When the (0001) surface of Fe2O3 (space group R-3c) (8.8 Å film) is calculated with PBE (remark: doubtful: it includes the strain energy of another functional's geometry), the surface energy per unit area is 1.16 J/m^2. Experimentally, Fe2O3 (haematite, R-3c) has a mean surface energy of 1.357 J/m² (surface free energy in vacuo).
When the (110) surface of Ni2AgSn (space group Fm-3m) (4.3 Å film) is calculated with PBEsol, the surface energy per unit area is 1.21 J/m^2.
When the (0001) facet of omega-zirconium (space group P6/mmm) (8.3 Å thick film) is calculated with PBEsol, the surface energy per unit area is 2.21 J/m^2. Measurements on Zr (α (hcp), P63/mmc) find a mean surface energy of 1.9 J/m².
When the (001) facet of wolframite-type scandium tantalate (space group P2/c) (10.3 Å thick film) is calculated with PBE, the surface energy per unit area is 1.25 J/m^2.
We ran PET-OMat-S (machine-learned potential) on the (11-20) surface of HfMoFe2Sb2 (space group R3m) (8.4 Å film) and found that its surface energy per unit area is 1.57 J/m^2.
When the (001) facet of orthorhombic VTa2C3 (space group Immm) (9.2 Å thick film) is calculated with r2SCAN (remark: doubtful: it includes the strain energy of another functional's geometry), the surface energy per unit area is 3.56 J/m^2.
When the (001) facet of tetragonal AgTi2 (space group I4/mmm) (18.1 Å thick film) is calculated with WC (remark: doubtful: it includes the strain energy of another functional's geometry), the surface energy per unit area is 3.10 J/m^2.
We ran rVV10 on the (110) facet of L10 PtCo (9.5 Å thick film) (remark: doubtful: it includes the strain energy of another functional's geometry) and found that its surface energy per unit area is 2.34 J/m^2.